First-principles data

| Compound | Symmetry | System | Theory | Remark | Result |
|---|---|---|---|---|---|
| LaPd2Sn2 | C2/m | (010) surface, 13.6 Å film | HSE06 | - | calculated band gap 0.00 eV |
| copper germanate | - | ultrathin sheet | GAM | - | electron affinity 6.15 eV |
| hexagonal B1 Te1 Zr2 | P6₃/mmc, No. 194 | point defect Br_Te, 25% Br substitution | r2SCAN+SOC | - | density of states within about 0.4 eV of the Fermi level 0.392 states/eV per atom |
| AuAg6Zn2 | - | (110) film, about 11 Å thick (on the ordered crystal's own axes) | GGA-PBEsol | - | lattice constant a 5.332 Å; lattice constant b 9.764 Å; mean distance to the nearest neighbour 2.622 Å; height between the outermost atoms 10.09 Å |
| trigonal strontium nickel copper silicide (Sr₂NiCu₃Si₂) | P3m1, No. 156 | (112̄0) surface plane, 6.1 Å slab | GGA-PBEsol | - | work function 3.53 eV |
| tetragonal intermetallic Hf₂Ru(110) surface | P4/mmm, No. 123 | 4.5 Å slab | LDA | - | density of states within about 0.2 eV of the Fermi level 0.968 states/eV per atom |
| rhombohedral manganese antimonide (Mn₃Sb₂) | R3̄m, No. 166 | (101̄1) surface plane, 13.4 Å slab | r²SCAN | - | net magnetic moment 2.24 μB/atom |
| monoclinic Al1 Ga7 N5 P3 | Pm, No. 6 | neutral point defect Nᵢ, 32-atom supercell | B3LYP | - | calculated widest gap near the Fermi level 0.926 eV; calculated gap between filled and empty levels 0.926 eV; net spin moment of the cell 1 μB; largest spin moment on one atom 0.346 μB |
| tetragonal Ag1 Ba1 F1 S1(100) surface | P4/nmm, No. 129 | 4.2 Å slab | BEEF-vdW | doubtful: it includes the strain energy of another functional's geometry | surface energy 0.59 J/m2 |
| beryllium zinc sulfide (BeZnS₂) | - | thin film exposing the (112̄0) face, slab thickness ca. 7 Å, Miller indices {110} referred to the underlying cubic lattice | HSE03 | - | calculated smallest direct gap 4.324 eV |
| rhombohedral intermetallic LaAu₄ZnAl₂ | R3̄m, No. 166 | point defect Ga_Zn, 1-in-4 replacement | r2SCAN+D3(BJ) | - | substitution energy 0.43 eV |
| Cd1 Cl2 F2 Rb2 | - | thin film exposing the (100) face, approximately 9 Å thick, indexed in the ordered unit cell, with Zn on the outermost Cd sites | GGA-PBEsol | - | electron affinity 2.33 eV |
| rhombohedral hafnium titanium tantalum nitride (Hf₃Ti₄TaN₈) | R3̄m, No. 166 | neutral point defect V_Ti (site 2 of 2), 32-atom supercell, referenced to the pure elements | GGA-PBEsol | - | formation energy 3.18 eV |
| monoclinic rubidium scandium telluride (RbSc₅Te₈) | C2/m, No. 12 | - | GGA-PBEsol | - | formation energy -1.25 eV/atom |
| tetragonal intermetallic Ba₈La | I4/mmm, No. 139 | - | MACE-MPA-0 (machine-learned potential) | - | formation energy 0.08 eV/atom |
| Mg5Rh2Pt | Pbam | neutral Rh-on-Pt antisite, 32-atom cell, from the pure elements | rev-vdW-DF2 | doubtful: it includes the strain energy of another functional's geometry | formation energy 0.77 eV |